Within r²SCAN+rVV10, a surface Si atom (bonded to Si and 2 Ge, and to I of the adsorbate; 0.7 Å below the adsorbate-free surface's top heavy atom) beside intact adsorbed SiH2I2 on clean p(2×2)-reconstructed Si<sub>0.5</sub>Ge<sub>0.5</sub>(100) surface with asymmetric dimers (surface coverage 0.82 nm⁻²) (remark: one random arrangement of the alloy; at best metastable, as a reacted form is lower) is found to have a bonded Si–Si distance of 2.34 angstrom, a minimum Si–Ge bond length of 2.39 angstrom, a longest Si-Ge bond distance of 2.51 angstrom and a d(Si–I_ads) of 2.84 angstrom.

Within r²SCAN+rVV10, a surface Si atom (bonded to 2 Si, and to C of the adsorbate; 0.3 Å above the adsorbate-free surface's top heavy atom) beside intact adsorbed pyridine on clean Si(111) 2×2, adatom/rest-atom reconstructed (surface coverage 0.65 nm⁻²) (remark: the real surface's full reconstruction is left out) is found to have a bonded Si–Si distance of 2.44 angstrom and a d(Si–C_ads) of 2.04 angstrom.